{"compound": "Sr2CaMgCl8", "space_group": "Immm", "method": "SCAN+rVV10", "E_f [eV atom⁻¹]": -2.63}
{"compound": "Ti6FeCo3Zn2", "space_group": "I4mm", "method": "PET-OMat-S (machine-learned potential)", "E_f [eV atom⁻¹]": -0.32}